Q: What does PBEsol give for a thin (100)-oriented layer of Co2ZrP2 (film thickness ~7 Å, plane indexed on the ordered lattice)?
A: The lattice constant a is 3.658 Å, the lattice constant b is 9.284 Å, the mean distance to the nearest neighbour is 2.239 Å and the height between the outermost atoms is 5.828 Å.